## 2H-tungsten diselenide (space group P6_3/mmc), substitutional Cu impurity at the W site
r2SCAN+rVV10 with HSE06 band edges results
remark: this method missed its lab check on levels
zero phonon line (electron capture at charge 0): 0.88 eV
relaxation energy (electron capture at charge 0): 0.07 eV
emission width at 300 K (electron capture at charge 0): 0.14 eV

## layered hexagonal (held flat) Al0.83Sc0.17N with La on 2.08% of the cation sites, stress-free, one quasi-random Al39Sc8LaN48 cell
LDA results
remark: not checked against measurements
lattice constant a: 3.365 Å
lattice constant c: 4.208 Å

## Σ55 (756)[11-2] symmetric tilt grain boundary in fcc Rh
RPBE results
remark: the same calculation in r2SCAN missed its lab check
grain boundary energy: 1.098 J/m²

## the gas-phase oxidative addition Ru(cod)(CO)2 + NH3 → RuH(NH2)(cod)(CO)2, cod: 1,5-cyclooctadiene
transition-state theory with Eckart tunneling on PW6B95-D3(BJ)//ωB97X-D3(BJ) results
remark: the same calculation in ωB97M-V missed its lab check on rates; may be far slower at low pressure
log10 of the rate constant in cm³ molecule⁻¹ s⁻¹ (100 °C, high-pressure limit): -27.2
log10 of the rate constant in cm³ molecule⁻¹ s⁻¹ (200 °C, high-pressure limit): -24.5
log10 of the rate constant in cm³ molecule⁻¹ s⁻¹ (300 °C, high-pressure limit): -22.7
log10 of the rate constant in cm³ molecule⁻¹ s⁻¹ (400 °C, high-pressure limit): -21.3

## bare W(110), (cyclopentadienyl)tris(dimethylamido)hafnium adsorbed on a full inhibitor layer of hexanethiol (bound by HexSH → C6H13S* + ½ H2; 6.1 per nm²), 1.48 nm² cell
optB88-vdW//r2SCAN+rVV10 results
remark: not checked against measurements
molecular adsorption energy (negative if bound): -0.57 eV

## seventh transition state in the aqueous cleavage of the Si-N bond of Si(NH2)2F-NHSiH3 (a cluster model of silicon nitride) by HF, 6 further explicit waters, etchant at 1 mol/L, associative path; at this point: Si-N breaks
B3LYP-D4/C-PCM results
Si-N distance (bond to the leaving group): 2.637 Å
magnitude of the imaginary frequency: 122 cm-1

## gaseous SiH(OEt)3⁺, doublet, cation of: triethoxysilane
ωB97X-D3(BJ) results
Si-H distance (center to ligand): 1.465 Å
shortest Si-O distance (center to ligand): 1.596 Å
longest Si-O distance (center to ligand): 1.787 Å
smallest H-Si-O angle: 102 degrees
largest H-Si-O angle: 119 degrees
smallest O-Si-O angle: 100 degrees

## one magnesium atom on a suspended hexagonal BN single layer with a four-atom nanopore centred on a missing B site, its three neighbours also missing, as adsorbed
r2SCAN+rVV10 results
remark: this method missed its lab check
distance from the sheet's mid-plane: 2.67 Å

## α-cristobalite SiO2(101) slab bearing 4.9 single silanols (≡Si-OH) per square nanometer of surface, band of the O-H stretch of OH bonded to Hf (the higher in wavenumber of 2 such; one mode per cell) at the reacting site after the step Hf-O-H* + SiH3(NiPr2) → Hf-O-SiH3* + HNiPr2 (earlier: HfCl4 binds at O-H and loses Cl as HCl, then H2O replaces the grafted group's Cl with OH, releasing HCl (three times)), cell covering 1.6 square nanometres
GGA-PBEsol results
remark: not checked against measurements; the product may have lower forms; rough, from few k-points
infrared intensity (per cell, summed over both in-plane directions): 150 km/mol

## the gas-phase dissociative ionization e⁻ + NbMe5 → NbMe4 + CH3⁺ + 2 e⁻
ωB97M-V//ωB97X-D3(BJ) results
remark: not checked against measurements
thermochemical threshold energy at 0 K: 11.59 eV

## molybdenum disilicide (space group I4/mmm), free-standing 1.95 nm thick (001) film, slab of 15 atomic layers cleaved to leave Si 1.29 Å above the underlying Mo plane on each face
PBEsol on rescaled r2SCAN geometries results
density of states at the Fermi level: 0.150 states/(eV atom)

## the aqueous cleavage of the Ti-O bond of Ti(OH)3-OTi(OH)3 (a cluster model of TiO2) by F⁻, 3 further explicit waters, etchant at 1 mol/L, an alternative to the lowest path found, a path on which the metal first binds the new group
PBE0-D3(BJ)/SMD//B3LYP-D4 results
remark: this method missed its lab check; the metal has fewer neighbors than in many solids, so may react far more easily than its film; the metal may hold too few waters; ωB97M-V's barriers on metals are below measured ones; forms with a further bridge, which can be much lower, were left out
Gibbs energy barrier at 25 °C (largest rise from the reactants or any minimum reached first): 43.9 kJ/mol

## zinc-blende InSb (space group F-43m), F on Sb's site, in the growth that favours it most, with chemical potentials relative to the elements of -3.79 eV for F and -0.41 eV for Sb
r2SCAN+rVV10 with HSE06 band edges results
remark: an unsure finite-size correction; the defect may not keep this charge in a larger cell; not checked against measurements
formation energy with Fermi level at valence band top (charge -1): 2.57 eV

## reaction Cu(hfac)2(g) + 2 [Al(N(CH3)2)3]2(g) + 4 H2(g) → CuAl2(s) + 2 Al(N(CH3)2)2(hfac)(g) + 8 HN(CH3)2(g), hfac: hexafluoroacetylacetonate
ωB97M(2) with measured sublimation enthalpies and rev-vdW-DF2's formation energy of the solid results
remark: the same calculation in ωB97M-V missed its lab check
reaction enthalpy at 298 K: 1.66 eV

## gas-phase dissociation La(SMe)3 → La(SMe)2 + SMe
ωB97M-V//ωB97X-D3(BJ) results
remark: not checked against measurements
bond dissociation energy at 0 K: 3.90 eV

## non-crystalline InGaZnO4, Ga atom (bonded to 4 O; 2.39 Å from the defect) at interstitial H (charge -1; as a hydroxyl; nearest metals Ga at 2.4 Å, Zn at 2.6 Å, In at 2.8 Å, Ga at 3.1 Å and Zn at 3.3 Å)
LAK on r2SCAN geometries results
remark: such values missed their lab check; a learned potential made the glass; metals trap two of the electrons, and in HSE06 such forms are almost never as stable as charge +1; includes a lasting rearrangement of the glass
quadrupole coupling C_Q of ⁷¹Ga: -24.9 MHz